## Mn2Fe (space group I4/mmm)
DFT-r2SCAN results
formation energy: 0.08 eV per atom

## KBrO3 (space group R3m)
DFT-r2SCAN results
formation energy: -0.67 eV per atom
lab value: formation enthalpy = -360.2 kJ/mol (298 K)

## Ni4PdPt4 intermetallic (space group I4/mmm)
DFT-r2SCAN results
formation energy: -0.06 eV per atom

## thallium yttrium copper fluoride (TlYCu2F8) (space group I422)
DFT-r2SCAN results
formation energy: -2.71 eV per atom

## Ta3Ni7 intermetallic (space group P-1)
DFT-r2SCAN results
formation energy: -0.31 eV per atom

## barium lanthanum gold telluride (BaLaAuTe3) (space group Pnma)
r2SCAN+rVV10 results
formation energy: -1.52 eV per atom

## MnNi3Pt4 intermetallic (space group Pmma)
DFT-r2SCAN results
formation energy: -0.25 eV per atom

## potassium strontium tin chloride (KSrSnCl5) (space group C2/c)
r2SCAN+rVV10 results
formation energy: -2.05 eV per atom

## MgFe4Al8 intermetallic (space group I4/mmm)
DFT-r2SCAN results
formation energy: -0.22 eV per atom

## rubidium yttrium scandium selenide (Rb3Y2ScSe6) (space group C2/m)
r2SCAN+rVV10 results
formation energy: -1.98 eV per atom

## SrPdGa (space group Pbcm)
DFT-r2SCAN results
formation energy: -0.67 eV per atom

## MnPd4Ag3 (space group I4/mmm)
DFT-r2SCAN results
formation energy: -0.19 eV per atom

## Mg3PdGa3 (space group C2/m)
DFT-r2SCAN results
formation energy: -0.35 eV per atom

## K2PuBr4Cl2 (space group C2/m)
r2SCAN+U results
formation energy: -1.93 eV per atom

## TaNbNi intermetallic (space group Ima2)
DFT-r2SCAN results
formation energy: -0.21 eV per atom

## Y2SiBr2 (space group R-3m)
r2SCAN+rVV10 results
formation energy: -1.60 eV per atom

## LaAu5Al2 intermetallic (space group Immm)
DFT-r2SCAN results
formation energy: -0.57 eV per atom

## TiIrAl intermetallic (space group P-62m)
DFT-r2SCAN results
formation energy: -0.95 eV per atom

## scandium hafnium silicide (ScHfSi2) (space group Amm2)
DFT-r2SCAN results
formation energy: -0.85 eV per atom

## vanadium zinc carbide (V2ZnC) (space group R3m)
DFT-r2SCAN results
formation energy: -0.41 eV per atom

## Rh5ZnGa4 (space group P4/mmm)
DFT-r2SCAN results
formation energy: -0.72 eV per atom

## Y2Ir2Al (space group C2/c)
DFT-r2SCAN results
formation energy: -0.99 eV per atom

## europium silver telluride (EuAg2Te2) (space group P-3m1)
r2SCAN+rVV10 results
formation energy: -0.82 eV per atom

## Tl2InNpBr8 (space group P2/m)
r2SCAN+U results
formation energy: -1.28 eV per atom